DFT results

We ran DFT-r2SCAN on Ti2Co2NiCuZnIn (P4/nmm) (remark: the magnetic order is undecided) and found that its largest atomic moment is 1.33 μB, its magnetisation is 0.00 T, its size of the spin polarisation at Fermi level is 0.00 % and its lead of parallel spins over the best other order is -3 meV per magnetic atom.
We ran DFT-r2SCAN on Mo2SiO6 (P21) and found that its density is 5.07 g/cm³, its energy above competing phases is 55 meV/atom, its cohesive energy is 6.02 eV/atom and its states at Fermi level is 0.09 per eV per atom.
We ran DFT-r2SCAN on MnScO3 (Cc) and found that its energy of formation is -2.92 eV/atom.
We ran DFT-r2SCAN on Ba2La2MgIr2O12 (R-3) and found that its bulk modulus is 110 GPa.